DFT results

When MgCr2O4 (magnesium chromite) (Fd-3m, #227) is calculated with r²SCAN+U+rVV10, the heat of formation is -2.6 eV atom⁻¹. Measurements on it find a formation enthalpy of -1783.6 kJ/mol (picrochromite, 298.15 K).
When MgAuInSe3 (Cm) is calculated with r²SCAN+rVV10, the heat of formation is -0.7 eV atom⁻¹.
When ScRh2Sn2 (P4/nmm, #129) is calculated with DFT-r2SCAN, the heat of formation is -0.5 eV atom⁻¹.
When MgZn4Te5 (P3m1, #156) is calculated with DFT-r2SCAN, the heat of formation is -0.7 eV atom⁻¹.
When CuZn3InS5 (P1, #1) is calculated with DFT-r2SCAN, the heat of formation is -0.8 eV atom⁻¹.
When ZrRu3C (Pm-3m, #221) is calculated with DFT-r2SCAN, the heat of formation is -0.4 eV atom⁻¹.
We ran DFT-r2SCAN on RhCuGa2 (Cmme, #67) and found that its heat of formation is -0.5 eV atom⁻¹.
We ran r²SCAN+rVV10 on Ag2HgSnTe4 (I-42m) and found that its heat of formation is -0.1 eV atom⁻¹.
When MgHgS2 (I-42d, #122) is calculated with HSEsol, the heat of formation is -0.9 eV atom⁻¹.
When K3Ag3P2 (R-3m, #166) is calculated with r²SCAN+rVV10, the heat of formation is -0.4 eV atom⁻¹.
We ran DFT-r2SCAN on HgTi(AsO4)2 (C2/m) and found that its heat of formation is -1.7 eV atom⁻¹.
We ran DFT-r2SCAN on HfZr2O (C2/c, #15) and found that its heat of formation is -1.5 eV atom⁻¹.